Task: estimate the BEEF-vdW on rescaled rev-vdW-DF2 geometries result for Sc_Si in C54-TiSi2(131) (Si/Ti termination, site depth 0.5 Å) (cell edges a₀ < b₀ < c₀, Sc sits off the site in the optimized structure) (remark: the same calculation in rev-vdW-DF2 missed its lab check on pure metals; a host atom moved far off its site).
Answer: formation energy of substitutional Sc on the Si site (referenced to the elemental solids) -0.31 eV and E_seg (vs. equivalent site 4.6 Å deep, negative when this site is preferred) -1.37 eV

Task: estimate the r²SCAN result for substitutional boron on an titanium site in a-Ti47N33O20 (sample mean, one value per site) (remark: not checked against measurements; a learned potential made the glass).
Answer: substitutional formation energy referenced to bulk B and bulk Ti 3.06 eV

Task: estimate the r2SCAN+rVV10 on rescaled rev-vdW-DF2 geometries result for a single Pt_Al defect 5.7 Å beneath the Al-terminated NiAl(100) surface (remark: the same calculation in rev-vdW-DF2 missed its lab check on pure metals; the clean slab may be magnetic).
Answer: formation energy of substitutional Pt on the Al site (referenced to the elemental solids) 0.84 eV

Task: estimate the BEEF-vdW on rescaled rev-vdW-DF2 geometries result for I in place of one Ru atom 0.3 Å below the Ru(10-11) surface (I relaxes off the site) (remark: the same calculation in rev-vdW-DF2 missed its lab check on pure metals).
Answer: ΔE for host + HI(g) → host with I replacing one Ru + ½ H2(g) + Ru(s) -1.08 eV and E_seg (vs. equivalent site 4.4 Å deep, negative when this site is preferred) -4.67 eV